{"compound": "C dangling bond (backed by three Si) with added OH near the interface of SiO2 on the polar faces of 4H-SiC", "system": "in the 4H-SiC, 0.9 Å away from interface 2 with SiO2, C face (000-1)", "method": "HSE06", "remark": "one site in one model; shallow levels aren't counted; a lower structure may be missing", "lowest-energy charge state throughout the 4H-SiC gap [e]": 0.00}